DFT results

Lu2CdO4 (Fd-3m) by r²SCAN -> formation enthalpy -3.06 eV per atom
monoclinic ordered Sb2Se2.5S0.5 (#11) by r2SCAN+rVV10 -> formation enthalpy -0.29 eV per atom